Simulation summary

r2SCAN predicts that wolframite InTaO4 (P2/c, monoclinic) (-2% biaxial strain in the (010) plane) has a median energy of optical transitions of 8.558 eV, a total energy per atom referenced to zero strain of 9.792 meV/atom and an average in-plane stress (tensile positive) of -6.223 GPa. WC predicts that MnPt2Al (Cmmm) (+2% biaxial strain in the (010) plane) (remark: not the ground state) has a magnetization M of 1.07 μ_B/atom. r²SCAN+rVV10 predicts that C18H15IF3NO (P1) (remark: doubtful) has an average electron effective mass of 2.28 m0. PBEsol gives trigonal As2 Ca1 La1 Pd2 (P-3m1, trigonal) a computed energy band gap of 0.00 eV. r2SCAN gives hexagonal Ba5 Ga5 Sn1 (P-6m2, hexagonal) a cell volume per atom of 31.2 Å3/atom. rev-vdW-DF2 gives monoclinic O8 Pb3 Sb2 (C2/m, monoclinic) (-3% biaxial strain in the (001) plane) an average electron effective mass of 0.40 m0. PBEsol gives Ru6Ge2Si (P-62m) a density of 10.77 g/cm3, an average nearest-neighbor distance ⟨dNN⟩ of 2.519 Å, a unit-cell parameter a of 7.082 Å, a cell length c of 2.768 Å and a mean first-shell distance at the Ru site of 2.695 Å. PBEsol predicts that CaAuAs (P-6m2) has a C13 of 25.63 GPa, a C33 of 78.74 GPa, a C44 of 20.24 GPa, a Poisson's ratio νH in the Hill approximation of 0.321, a longitudinal sound velocity vl (polycrystalline) of 3.675 km/s and a polycrystalline shear wave velocity of 1.886 km/s.